DFT results

r²SCAN+U run on MgCoPdO3 (space group P3m1, No. 156) (remark: the magnetic order is undecided) finished: largest atomic moment = 2.40 μB, magnetisation = 0.00 T, size of the spin polarisation at Fermi level = 0.00 %
r2SCAN run on K6Ag6BrF23 (space group Cm, No. 8) finished: magnetic moment = 0.00 μB per atom
PBEsol run on Ti3VN4 (space group Pm-3m, No. 221) finished: formation energy = -1.73 eV per atom
r2SCAN run on ScNiSi2(131) surface (space group Cmcm, No. 63), without spin polarization finished: work function = 4.34 eV
SCAN run on MnTiO4 (space group I4_1md, No. 109) finished: density = 4.74 g/cm³
r2SCAN run on Y2Si3 (space group Imm2, No. 44) finished: volume = 21.2 Å³ per atom
r2SCAN run on Fe2ZnGa (space group P4/mmm, No. 123) finished: volume = 12.8 Å³ per atom
r2SCAN run on Ti2FeCoSi (space group Cm, No. 8) finished: magnetic moment = 0.24 μB per atom